formula	symmetry	case	experimental value	theory	remark	result
alumotantite (TaAlO$_{4}$)	-	(010) facet, 5.7 Å thick film	-	MACE-MPA-0+D3(BJ) (machine-learned potential)	-	specific surface energy 1.0 J m⁻²
MoW$_{2}$GeSi$_{5}$	Cm	(010) facet, 6.8 Å thick film	-	r²SCAN	-	E$_{vac}$ − E$_{F}$ 4.3 eV
ordered Hf$_{0.125}$Zr$_{0.875}$C	C2/m	-	-	PET-OMat-S (machine-learned potential)	-	E$_{form}$ -0.9 eV/atom
AlInO$_{3}$	R3c	(11$\bar{2}$0) facet, 5.2 Å thick film	-	GGA-PBE	-	ionization potential 6.4 eV
ordered Mg$_{0.6}$Zn$_{0.4}$O	R$\bar{3}$m	neutral Mg monovacancy (V$_{Mg}$) (site 2 of 2), 40-atom cell, μ$_{i}$ = μ$_{i}$(pure element)	-	r2SCAN+D3(BJ)-ATM	doubtful: it includes the strain energy of another functional's geometry	E$_{f}$ 9.0 eV
Ag$_{8}$LiNaCl$_{10}$	P$\bar{1}$	-	-	PBE+D4	-	E$_{form}$ -0.8 eV/atom
diamond-cubic Ge	Fd-3m	(111) surface, 6.6 Å film, hydrogen-capped	-	GGA-PBE	-	electron affinity 4.1 eV
NiSi2	Fm-3m	(111) surface, 9.3 Å film	-	GGA-PBEsol	-	total DOS at the Fermi energy 0.296 states/eV per atom
VGeO$_{4}$	Cmmm	-	-	GGA-PBEsol	-	E$_{form}$ -2.1 eV/atom
rock-salt AgCl	Fm-3m	(001) surface, 5.5 Å film	-	GGA-PBEsol	doubtful: it includes the strain energy of another functional's geometry	specific surface energy 0.2 J m⁻²
rock-salt HfN	Fm-3m	(001) surface, 11.2 Å film	-	GGA-PBEsol	-	average distance from each atom to its closest neighbor 2.206 angstrom; height difference between the highest and lowest nuclei in the film 9.148 angstrom; closest atom–atom distance 2.147 angstrom
Tl2Ga2SeTe3	Cmcm	-	-	LDA	doubtful: it includes the strain energy of another functional's geometry	E$_{form}$ -0.3 eV/atom
beta-Ga$_{2}$O$_{3}$	-	-	formation enthalpy -1089.1 kJ/mol (monoclinic, 298 K)	r²SCAN	-	E$_{form}$ -2.1 eV/atom
CaN2	I4/mmm	C substituting for N, 1 in 16	-	LDA	doubtful: it includes the strain energy of another functional's geometry	ΔE$_{sub}$ 1.0 eV
HfZrSi2O8	I-4m2	neutral Si vacancy (site 2 of 2), 36-atom cell	-	GGA-PBE	-	mean outward displacement of first-shell atoms from the defect site 0.075 angstrom; max. displacement of host atoms 0.108 angstrom
HgAs2O6	P-31m	-	-	HSE	-	computed band gap E$_{g}$ 2.2 eV
Cd3TeO6	P21/c	-	-	HSE06@PBE	-	computed maximum gap around the Fermi energy 2.220 eV; computed energy gap between occupied and unoccupied states 2.220 eV
AlBP$_{2}$	P$\bar{4}$m2	-	-	PBEsol+D3	doubtful: the cell and its end members may not have kept one structure	mixing energy relative to BP and AlP in the F$\bar{4}$3m structure 246.4 meV/atom
ordered Sc$_{0.6}$In$_{0.4}$N	C2/m	-	-	SevenNet-l3i5 (machine-learned potential)	-	bulk elastic modulus 181 GPa
Ga$_{3}$Te$_{2}$Se	-	2D slab	-	PBEsol+D3	-	electron affinity 3.6 eV
HgCuBa$_{2}$S$_{4}$	P4/mmm	P incorporated on the S sublattice (P$_{S}$) (5-fold site), on 1 of 16 sublattice sites	-	MACE-MPA-0 (machine-learned potential)	-	ΔE$_{sub}$ 1.9 eV
Mg3ZnO4	P4/mmm	(110) surface, 8.5 Å film	-	GGA-PBEsol	-	computed E$_{g}$^dir 2.822 eV
CuKH$_{3}$	I4/mcm	neutral Cu monovacancy (V$_{Cu}$), 30-atom cell, μ$_{i}$ = μ$_{i}$(pure element)	-	r²SCAN	-	E$_{f}$ 0.6 eV
TiSrO$_{3}$	R3m	neutral Ti monovacancy (V$_{Ti}$), supercell of 35 atoms	undoped TiSrO3 (cubic perovskite, Pm-3m): band gap 3.2 eV	GGA-PBEsol	-	computed maximum gap around the Fermi energy 2.396 eV; computed energy gap between occupied and unoccupied states 0.000 eV